TPSS run on BaCaNiSbO6 (F-43m, No. 216) finished: ΔH_f = -1.90 eV atom⁻¹
B3LYP run on strontium oxide (SrO2) (Cmcm, No. 63), -3% uniaxial deformation along [100], cell otherwise fixed finished: calculated E_g (direct) = 5.152 eV
r²SCAN+D3(BJ) run on Sn2PtS4Se2 (C2/m), +0.5% biaxial strain in the (100) plane (remark: without LO-TO splitting) finished: highest optical phonon frequency at Γ = 326 cm⁻¹
PET-OMat-S+D3(BJ) (machine-learned potential) run on Cd3ZnSTe3 (R3m, No. 160), ε_biax = -3% in the (11-20) plane finished: mean atomic volume = 29.6 A^3/atom
PBEsol run on Sn4S5 (I4/m), +2.4% biaxial strain in the (110) plane finished: mean atomic volume = 24.5 A^3/atom
PET-OMAD-S (machine-learned potential) run on In4N2PAs (I-4, No. 82), +3% biaxial strain parallel to (001), zero out-of-plane strain finished: energy relative to the unstrained structure = 20.51 meV per atom, average in-plane stress (σ_xx + σ_yy)/2 (tensile > 0) = 5.090 GPa
r2SCAN run on gold indium bismuth antimonide (Au2In2BiSb) (P-4m2, No. 115), ε_biax = +3% in the (001) plane finished: lowest zone-center optical phonon frequency (negative if imaginary) = 35.74 cm⁻¹
r2SCAN run on Be2Sn2PAs3 (C2), +3% biaxial strain in the (001) plane (remark: without LO-TO splitting) finished: highest optical phonon frequency at Γ = 492 cm⁻¹
HSE06 run on yttrium selenide (Y2Se3) (R-3c, No. 167) (remark: without LO-TO splitting) finished: highest optical phonon frequency at Γ = 202 cm⁻¹
LAK run on tungsten molybdenum silicide (W2MoSi) (P4_2/mmc, No. 131) finished: DOS within ~0.2 eV of E_F = 0.419 states/eV per atom
LDA run on Cu3C (R-3c), on the lattice of Ni3C finished: DOS within ~0.4 eV of E_F = 0.498 states/eV per atom
PET-MAD-S 1.6 (machine-learned potential) run on Mg2AuInSe4 (Cm) finished: mean atomic volume = 26.9 A^3/atom
PBEsol run on tantalum boride (Ta3B2) (P4/mbm, No. 127) finished: ΔH_f = -0.71 eV atom⁻¹
PBE0 run on cesium rubidium magnesium chloride (CsRb2MgCl5) (Immm, No. 71) finished: calculated E_g (direct) = 6.752 eV
LDA run on V2Se5 (P21/m) (remark: doubtful: it includes the strain energy of another functional's geometry) finished: ΔH_f = -0.35 eV atom⁻¹
PBEsol+D3 run on sodium potassium silver oxide (NaK2AgO2) (I4/mmm, No. 139) (remark: doubtful: it includes the strain energy of another functional's geometry) finished: ΔH_f = -1.00 eV atom⁻¹
LDA run on NaSe2F2 (C2/m, No. 12) finished: lowest zone-center optical phonon frequency (negative if imaginary) = 50.46 cm⁻¹
PBEsol run on Mg2Hg3SeTe4 (R3m, No. 160) finished: ΔH_f = -0.41 eV atom⁻¹
HISS run on InGa2AsSb2 (P3m1), -4.5% biaxial strain in the (10-10) plane finished: energy relative to the unstrained structure = 45.94 meV per atom, average in-plane stress (σ_xx + σ_yy)/2 (tensile > 0) = -5.987 GPa
r2SCAN run on Mo4AsP7 (P3m1) finished: density ρ = 5.591 g cm⁻³, average nearest-neighbor distance ⟨d_NN⟩ = 2.272 Å, lattice constant a = 6.729 Å, unit-cell parameter c = 5.116 Å, mean separation ⟨d⟩ between arsenic and its 4 closest neighbors = 2.436 Å, mean separation ⟨d⟩ between phosphorus and its 4 closest neighbors = 2.363 Å
HSE06 run on Ni7Cu intermetallic (Fm-3m, No. 225) finished: spin polarization near the Fermi level = -18.38 %, largest single-site spin moment (m_max) = 1.114 μ_B
PBEsol run on Pt4Si5Ge3 (P-43m, No. 215) finished: compression modulus = 154 GPa
vdW-DF2 run on scandium sodium telluride (ScNaTe2) (P-3m1, No. 164) finished: conduction-band effective mass = 0.95 mₑ
optPBE-vdW run on NaMg4PAs2 (P4/mmm, No. 123) finished: mean atomic volume = 23.8 A^3/atom